Calculated properties

Q: What does r2SCAN ΔSCF on r2SCAN+rVV10 geometries give for a surface Rh atom (bonded to 9 Rh, and to O of the adsorbate; 0.1 Å above the adsorbate-free surface's top heavy atom) beside the adsorbed product of the step W(CO)5* → W(CO)4* + CO* (earlier: W(CO)6 dissociates at its bond to CO) on adsorbate-free Rh (111) facet (coverage 1.01 per nm²) (remark: its lab check passed, but had no case like this; the product may have lower forms)?
A: The Fermi-referenced Rh 3d5/2 XPS binding energy calibrated to a single measured peak is 306.82 eV, the rhodium 3d5/2 core-electron binding energy shift (ΔCEBE) from the same level in the substrate is -0.40 eV, the initial-state contribution to the Rh 3d5/2 core-level shift relative to the substrate peak is -0.45 eV and the final-state (screening) contribution to the Rh 3d5/2 binding energy shift from the substrate line is 0.05 eV.